With GGA-PBEsol, we obtain for the silver chromium oxide Ag2CrO2 (P-3m1, No. 164) (spiral order, spins rotating in 120° steps) a magnetic moment of 0.0 μB/atom.